Computed values

bare Ru(10-10), tetrakis(dimethylamido)hafnium adsorbed on a full inhibitor layer of aniline (bound by aniline → C6H6N* + ½ H2; 3.3 per nm²), less one molecule per cell,, 0.92 nm² cell, gas at 10 Pa
functional: transition-state theory on optB88-vdW//r2SCAN+rVV10
remark: not checked against measurements; crowded by its periodic images; its electronic state is in doubt; r2SCAN+rVV10's magnetism here may be an artefact; with estimated vibrations
log10 θeq of the intact molecule at 250 °C, neglecting reactions: -2.2